Simulation summary

At the PBEsol level, amorphous Co35Mo65 (melt-quenched, begun with parallel moments) (remark: a learned potential made the glass) shows a typical distance from Co to the nearest Co of 2.39 Å, a typical distance from Co to the nearest Mo of 2.42 Å and a typical distance from Mo to the nearest Mo of 2.56 Å.

At the PBEsol level, amorphous Co50Ta50 (a-Co50Ta50) (melt-quenched, aligned starting moments) (remark: a learned potential made the glass) shows a typical distance from Co to the nearest Co of 2.39 Å, a typical distance from Co to the nearest Ta of 2.42 Å and a typical distance from Ta to the nearest Ta of 2.82 Å.